[DFT-LDA] bilayer of α-In2Se3 (fourfold side up) on α-In2Se3 (fourfold side down) in AbBcA AcBbA stacking, -1% in-plane biaxial strain, sites labeled bottom to top, uppercase for anions and lowercase for cations (remark: not checked against measurements; a layer's own planes slip at some shifts, so it may keep its form only by symmetry): total energy minus that of the AbBcA BaCcB-stacked structure = 95.25 meV per unit cell, interlayer gap Δz between the interfacial atomic planes = 3.719 angstrom
[r²SCAN+rVV10] bilayer of α-In2Se3-type Ga2Se3 (fourfold side up) on α-In2Se3-type Ga2Se3 (fourfold side down) with its upper layer shifted 1/6 of the cell's long diagonal from AbBcA AcBbA stacking, sites lettered from the bottom, anions in capitals, AbBcA BaCcB is at 1/3 (remark: not checked against measurements): total energy minus that of the AbBcA BaCcB-stacked structure = 43.20 meV per unit cell, interlayer gap Δz between the interfacial atomic planes = 3.494 angstrom, electrostatic potential of the top vacuum region relative to the bottom one = 44.1 mV
[DFT-LDA] a bilayer of α-In2Se3-type Ga2S3 (fourfold side up) on α-In2Se3-type Ga2S3 (fourfold side down) in AbBcA AcBbA stacking, sites lettered from the bottom, anions in capitals (remark: not checked against measurements): total energy minus that of the AbBcA BaCcB-stacked structure = 60.52 meV per unit cell, interlayer gap Δz between the interfacial atomic planes = 3.720 angstrom
[rev-vdW-DF2] bilayer of α-In2Se3-type In2S3 (fourfold side up) on α-In2Se3-type In2S3 (fourfold side down) midway between AbBcA BaCcB and AbBcA CbAaC stacking, site order: bottom to top, uppercase = anion (remark: not checked against measurements; a layer's own planes slip at some shifts, so it may keep its form only by symmetry; sensitive to the choice of valence shells): total energy minus that of the AbBcA BaCcB-stacked structure = 22.35 meV per unit cell, interlayer gap Δz between the interfacial atomic planes = 3.041 angstrom